{"formula": "Al2CTe(11-20) surface", "sg": "R3m", "case": "5.4 Å thick film", "xc": "HSE06", "remark": "doubtful: the step to a band edge, which was taken from another method's bands, may not hold here", "VBM depth below vacuum [eV]": 4.79}